DFT results

hexagonal BaZrSe3 (P63/mmc) (cell and coordinates from the r²SCAN meta-GGA) was studied in r2SCAN + spin-orbit coupling (remark: without dispersion, so weakly bound layers or chains may lie too far apart; its Fermi surface is small, so slight doping could change this greatly; it has a gap, or nearly one, in some functional, so may be no metal), where its areal ballistic conductance for transport normal to the (0001) plane equals 0.00239 ×10¹⁵ S/m², its areal ballistic conductance for transport normal to the (10-10) plane equals 0.00448 ×10¹⁵ S/m², its areal ballistic conductance for transport normal to the (11-20) plane equals 0.00452 ×10¹⁵ S/m² and its areal ballistic conductance for transport normal to the (10-11) plane equals 0.00362 ×10¹⁵ S/m². YHg3 (P63/mmc) (cell and coordinates from the r²SCAN meta-GGA) was studied in PBEsol, where its areal ballistic conductance for transport normal to the (0001) plane equals 0.522 ×10¹⁵ S/m², its areal ballistic conductance for transport normal to the (10-10) plane equals 0.537 ×10¹⁵ S/m², its areal ballistic conductance for transport normal to the (11-20) plane equals 0.554 ×10¹⁵ S/m² and its areal ballistic conductance for transport normal to the (10-11) plane equals 0.542 ×10¹⁵ S/m².